Task: estimate the GFN1-xTB (tight binding) result for tetragonal beryllium copper iodide (BeCu2I4) (#121).
Answer: average electron effective mass 0.17 mₑ

Task: estimate the M05 result for Ba2LaTaO6 (C2/m).
Answer: calculated Eg^dir 6.354 eV

Q: What does DFT-PBEsol give for tetragonal rubidium manganese iodide (Rb2MnI4) (#139) (-1.5% equibiaxial strain in (001))?
A: The magnetic moment per atom is 0.0 μ_B/atom.

Task: estimate the optB88-vdW result for rhombohedral Al8As5Sb3 (#160).
Answer: hole effective mass (harmonic mean over directions) 0.289 mₑ

Q: What does DFT-PBEsol give for tetragonal Zr-Ta-Ru compound ZrTaRu (#107)?
A: The ΔHf is -0.4 eV atom⁻¹.

Task: estimate the DFT-PBEsol result for tetragonal Pt-Rh-Al compound Pt2RhAl (#123).
Answer: ΔHf -0.6 eV atom⁻¹

Q: What does hybrid DFT (HSE06) give for rhombohedral CdZn3Se3Te (#160) (keeping the MgZn3Se3Te lattice)?
A: The calculated Eg^dir is 1.500 eV.

Q: What does DFT (r2SCAN) give for InAl4PAs4 (R3m) (+1% biaxial strain in the (0001) plane)?
A: The lattice parameter a is 4.082 Å, the c-axis lattice parameter is 49.39 Å, the theoretical density is 3.868 g/cm^3, the ⟨dNN⟩ is 2.452 Å, the shortest Al nearest-neighbour distance is 2.375 Å and the distance from aluminum to the furthest atom in its first coordination sphere is 2.486 Å.